## hydroxylated α-Al2O3(0001), with 15.3 bridging OH per nm², reaction O-H* + Ta(NtBu)(NMe2)3 → O-Ta(NtBu)(NMe2)2* + HNMe2 (first ligand exchange), 1.37 nm² cell
HSE06-D3(BJ)//r2SCAN+rVV10 results
remark: not checked against measurements
reactant adsorption energy (negative if bound): -1.23 eV
energy of the separated products relative to the separated reactants for the best site identified: -2.12 eV
reaction energy ΔE from non-interacting reactants to adsorbed products, desorption not included: -0.46 eV

## Si(111) with a monolayer of H (one on each outermost Si atom), etch step (*Si)3SiBr + H2O(g) → (*Si)2SiBr(OH) + *SiH (H2O breaking the Si-Si back bond), supercell cross-section 1.15 nm²
rev-vdW-DF2//r2SCAN+rVV10 results
remark: not checked against measurements
reactant adsorption energy (negative if bound): -0.17 eV
reaction energy ΔEr (product relative to isolated reactants): 0.20 eV